Computed values

Sc$_3$Te$_2$S$_2$ in C2/m, monoclinic; MS0; density of states within about 0.2 eV of the Fermi energy 0.301 states/eV per atom
Fe$_3$Pd$_3$Mn$_2$ in Pmmm, orthorhombic; mBEEF (remark: not the ground state); density of states within about 0.2 eV of the Fermi energy 0.604 states/eV per atom; spin polarisation of the electronic states near the Fermi level -57.63 %; maximum spin magnetic moment on a single atom 4.035 μ_B
TiSnSSe$_3$ in Cm, monoclinic, -1% (100) biaxial strain; r²SCAN; density of states within about 0.2 eV of the Fermi energy 0.216 states/eV per atom
NbV$_2$Se$_4$Te$_2$ in P3m1, trigonal, fixed NbMo$_2$Se$_4$Te$_2$ cell; rev-vdW-DF2; density of states within about 0.2 eV of the Fermi energy 0.717 states/eV per atom; spin polarisation of the electronic states near the Fermi level -23.33 %; maximum spin magnetic moment on a single atom 0.907 μ_B
K$_2$TiN$_2$ in P-3m1, trigonal, -1.2% (0001) biaxial strain; HSE; density of states within about 0.2 eV of the Fermi energy 0.357 states/eV per atom; strain energy per atom 3.469 meV/atom; average in-plane stress (tensile positive) -2.440 GPa
Sc3CoAg2 in P4/mmm, +2.25% biaxial strain in the (001) plane; DFT-LDA; density of states within about 0.2 eV of the Fermi energy 0.909 states/eV per atom; maximum spin magnetic moment on a single atom 0.000 μ_B
PdZn$_7$ in Fm-3m, cubic; r²SCAN; density of states within about 0.2 eV of the Fermi energy 0.222 states/eV per atom
LiIrPb$_2$O$_6$ in R3, rhombohedral; DFT-LDA; density of states within about 0.2 eV of the Fermi energy 0.403 states/eV per atom
TiNbSn$_2$As$_2$ in P4mm, tetragonal, (001) in-plane biaxial strain of +4.5%, no out-of-plane cell relaxation; AM05; density of states within about 0.2 eV of the Fermi energy 0.432 states/eV per atom
Sn2S3Te in P3m1, +3% uniaxial strain along [1-100], other dimensions held; rev-vdW-DF2; density of states within about 0.2 eV of the Fermi energy 0.254 states/eV per atom; strain energy per atom 5.376 meV/atom; longitudinal stress in uniaxial tension (+) or compression (−) 2.286 GPa
MnNi$_3$ in I4/mmm, tetragonal; GGA-PBEsol; density of states within about 0.2 eV of the Fermi energy 1.322 states/eV per atom; spin polarisation of the electronic states near the Fermi level 11.19 %; maximum spin magnetic moment on a single atom 2.973 μ_B [measured: MnNi3 (phase not stated): ordered moment 3.2 μB (for Mn, ordered alloy, approximate, neutron diffraction and magnetization)]
V2Mn3CoSn2 in R3m; r2SCAN+rVV10 (remark: doubtful: the average over energy may be far from the value at the Fermi level itself, and can even change the other way); density of states within about 0.2 eV of the Fermi energy 0.197 states/eV per atom